surface reaction Hf(N(CH3)2)2(NH3)* → Hf(N(CH3)2)2* + NH3* on HfN(100) with mixed Hf/N termination by RPBE//rev-vdW-DF2 (remark: only an estimate, as no saddle converged) → intrinsic activation energy of the surface step, from the adsorbed reactant 0.87 eV
the reaction CH3CH2CH2* → CH3CHCH2* + H* on Al/Cu-terminated θ-CuAl2(101) by rev-vdW-DF2 (remark: this method missed its lab check) → intrinsic activation energy of the surface step, from the adsorbed reactant 1.22 eV